First-principles data

SevenNet-0 (machine-learned potential) gives Br substituting for Te (3-fold site) in GeBi2Te4 in R-3m (1 in 16) (remark: doubtful: it includes the strain energy of another functional's geometry) a substitution energy of -0.70 eV.

PBE predicts that a (001) slab of orthorhombic RhCo$_2$ in Immm, orthorhombic (3.8 Å film) has a density of states within about 0.2 eV of the Fermi level of 1.770 states/eV per atom, a spin polarisation near the Fermi level of -59.27 % and a largest spin moment on one atom of 1.990 μB.

LDA predicts that the (100) surface of AlTaO4 in I-4m2 (5.7 Å film) has a surface energy of 1.39 J/m².

WC predicts that a Ge atom occupying an As lattice site (GeAs) (site 1 of 2) in monoclinic ordered GaP$_{0.2}$As$_{0.8}$ in Cm, monoclinic (1 in 12) (remark: doubtful: it includes the strain energy of another functional's geometry) has a substitution energy of 1.09 eV.